{"formula": "Li₈NbO₆", "sg": "R3̄", "case": "sulfur replacing oxygen, 16.7% S", "xc": "WC", "remark": "doubtful: a missing or small moment may come from starting with too little spin, or none", "electronic DOS in a window of about ±0.4 eV centered on the Fermi energy [states/eV per atom]": 0.331}
{"formula": "C₃N₄Ti₄V₃", "sg": "R3m", "case": "tin replacing titanium (site 1 of 4), 25% Sn", "xc": "DFT-LDA", "electronic DOS in a window of about ±0.4 eV centered on the Fermi energy [states/eV per atom]": 0.471}
{"formula": "AlGe₃Rh₄Y₂", "sg": "P4̄m2", "case": "gold replacing rhodium (site 1 of 3), 25% Au", "xc": "BEEF-vdW", "electronic DOS in a window of about ±0.4 eV centered on the Fermi energy [states/eV per atom]": 0.645}
{"formula": "Ir₂Mo", "sg": "Pnma", "case": "platinum replacing iridium (site 2 of 2), 1 in 16", "xc": "DFT (PBEsol)", "electronic DOS in a window of about ±0.4 eV centered on the Fermi energy [states/eV per atom]": 0.568}
{"formula": "Al₄Co₅Ti", "sg": "P4/mmm", "case": "neutral titanium antisite on the aluminum site (next to 5 Al, 8 Co and 1 Ti), 40-atom cell", "xc": "N12", "electronic DOS in a window of about ±0.4 eV centered on the Fermi energy [states/eV per atom]": 0.673, "spin polarization near the Fermi level [%]": 1.14, "maximum local spin moment [μB]": 0.179}
{"formula": "Sn3Si4C3", "sg": "P1", "xc": "hybrid DFT (HSE06)", "electronic DOS in a window of about ±0.4 eV centered on the Fermi energy [states/eV per atom]": 0.149}
{"formula": "Ba₂CrO₆Zr", "sg": "I4/mmm", "case": "neutral chromium self-interstitial, 30-atom cell", "xc": "DFT (PBEsol)", "electronic DOS in a window of about ±0.4 eV centered on the Fermi energy [states/eV per atom]": 0.261, "spin polarization near the Fermi level [%]": 94.87, "net spin magnetisation per cell [μB]": 11.96, "maximum local spin moment [μB]": 2.823}
{"formula": "Al₃Cu₂Ti", "sg": "Pm", "case": "neutral vacant copper site (11-fold site), 24-atom cell", "xc": "rVV10", "electronic DOS in a window of about ±0.4 eV centered on the Fermi energy [states/eV per atom]": 0.472}
{"formula": "LaRh6Si4", "sg": "P-6m2", "case": "As substituting for Si (8-fold site), 1 in 12", "xc": "DFT (r2SCAN)", "electronic DOS in a window of about ±0.4 eV centered on the Fermi energy [states/eV per atom]": 0.351}
{"formula": "RuRh2CoAl4", "sg": "C2/m", "xc": "DFT-LDA", "electronic DOS in a window of about ±0.4 eV centered on the Fermi energy [states/eV per atom]": 0.226}
{"formula": "CaCo2SiGe", "sg": "I4mm", "case": "neutral N interstitial, 25-atom cell", "xc": "hybrid DFT (HSE06)", "electronic DOS in a window of about ±0.4 eV centered on the Fermi energy [states/eV per atom]": 0.246}
{"formula": "Ca₂Pt₃Rh", "sg": "R3̄m", "case": "neutral vacant calcium site, 24-atom cell", "xc": "HSE12s", "electronic DOS in a window of about ±0.4 eV centered on the Fermi energy [states/eV per atom]": 0.359}
{"formula": "Au₃Ba₂SnZn₄", "sg": "P4̄m2", "case": "neutral vacant zinc site (site 3 of 3), 30-atom cell", "xc": "hybrid DFT (HSE06)", "electronic DOS in a window of about ±0.4 eV centered on the Fermi energy [states/eV per atom]": 0.429}
{"formula": "Fe2Co3Ge", "sg": "P-3m1", "case": "neutral Ge vacancy, 36-atom cell", "xc": "DFT (PBEsol)", "remark": "doubtful", "electronic DOS in a window of about ±0.4 eV centered on the Fermi energy [states/eV per atom]": 0.798, "spin polarization near the Fermi level [%]": -47.93, "net spin magnetisation per cell [μB]": 58.78}
{"formula": "Al₂HfMg", "sg": "P4/mmm", "case": "neutral vacant magnesium site, 32-atom cell", "xc": "DFT (r2SCAN)", "electronic DOS in a window of about ±0.4 eV centered on the Fermi energy [states/eV per atom]": 0.306}
{"formula": "CoFe₂Ge", "sg": "P4/mmm", "xc": "vdW-DF2", "electronic DOS in a window of about ±0.4 eV centered on the Fermi energy [states/eV per atom]": 1.049, "spin polarization near the Fermi level [%]": -43.53, "maximum local spin moment [μB]": 2.127}
{"formula": "Ca2PtAu", "sg": "Amm2", "xc": "r²SCAN-L", "electronic DOS in a window of about ±0.4 eV centered on the Fermi energy [states/eV per atom]": 0.379}
{"formula": "AuRuTi₂", "sg": "P4/mmm", "case": "zirconium replacing titanium, 1 in 16", "xc": "DFT (PBEsol)", "electronic DOS in a window of about ±0.4 eV centered on the Fermi energy [states/eV per atom]": 0.946}
{"formula": "PtNi3Al4", "sg": "I4/mmm", "xc": "DFT-LDA", "electronic DOS in a window of about ±0.4 eV centered on the Fermi energy [states/eV per atom]": 0.430}
{"formula": "Ca3LaNi8", "sg": "R3m", "case": "neutral Ca vacancy (next to 1 Ca, 3 La and 12 Ni), 36-atom cell", "xc": "hybrid DFT (HSE06)", "electronic DOS in a window of about ±0.4 eV centered on the Fermi energy [states/eV per atom]": 0.433}
{"formula": "CsCl-type CoFe", "case": "osmium replacing iron, 1 in 16", "xc": "DFT (PBEsol)", "electronic DOS in a window of about ±0.4 eV centered on the Fermi energy [states/eV per atom]": 0.884, "spin polarization near the Fermi level [%]": -59.48, "net spin magnetisation per cell [μB]": 69.54, "maximum local spin moment [μB]": 2.781}
{"formula": "Sc2CuSe4", "sg": "I41/amd", "case": "Br substituting for Se, 1 in 16", "xc": "DFT-LDA", "electronic DOS in a window of about ±0.4 eV centered on the Fermi energy [states/eV per atom]": 0.431}
{"formula": "Al₆FeGe₂", "sg": "P31m", "case": "arsenic replacing germanium, 1 in 12", "xc": "HISS", "remark": "doubtful: the cells may differ in a second way, such as a distortion that only some of them made, so their differences needn't come from the stated change", "electronic DOS in a window of about ±0.4 eV centered on the Fermi energy [states/eV per atom]": 0.185}
{"formula": "Ge₃LaY", "sg": "C2/c", "case": "lutetium replacing yttrium, 1 in 6", "xc": "DFT (PBEsol)", "electronic DOS in a window of about ±0.4 eV centered on the Fermi energy [states/eV per atom]": 0.514}
{"formula": "Se₄SnY₅", "sg": "I4/m", "case": "iodine replacing selenium, 1 in 12", "xc": "OFR2", "electronic DOS in a window of about ±0.4 eV centered on the Fermi energy [states/eV per atom]": 0.445}
{"formula": "ZrSi2-type Ge₂Hf", "case": "neutral germanium antisite on the hafnium site, 30-atom cell", "xc": "DFT (r2SCAN)", "electronic DOS in a window of about ±0.4 eV centered on the Fermi energy [states/eV per atom]": 0.244}
{"formula": "Al₄CaNi₂Sc", "sg": "Amm2", "xc": "HSE12", "electronic DOS in a window of about ±0.4 eV centered on the Fermi energy [states/eV per atom]": 0.341}
{"formula": "AsIn₃NSb", "sg": "Imm2", "case": "carbon replacing nitrogen, 1 in 5", "xc": "r²SCAN+SOC", "electronic DOS in a window of about ±0.4 eV centered on the Fermi energy [states/eV per atom]": 0.195}
{"formula": "V2NAs", "sg": "P63/mmc", "case": "Nb substituting for V, 1 in 16", "xc": "DFT (PBEsol)", "electronic DOS in a window of about ±0.4 eV centered on the Fermi energy [states/eV per atom]": 0.737}
{"formula": "Cu₂O₅W", "sg": "C2/m", "xc": "DFT (PBEsol)", "remark": "doubtful: the moment doesn't fit the electron count, so bands are partly filled on this k-mesh", "electronic DOS in a window of about ±0.4 eV centered on the Fermi energy [states/eV per atom]": 0.309, "spin polarization near the Fermi level [%]": -21.90, "maximum local spin moment [μB]": 0.440}
{"formula": "auricupride (AuCu₃)", "xc": "AM05", "electronic DOS in a window of about ±0.4 eV centered on the Fermi energy [states/eV per atom]": 0.296}
{"formula": "Te₃TiZr", "sg": "P1̄", "case": "bromine replacing tellurium (4-fold site), 1 in 18", "xc": "AM05", "electronic DOS in a window of about ±0.4 eV centered on the Fermi energy [states/eV per atom]": 0.765}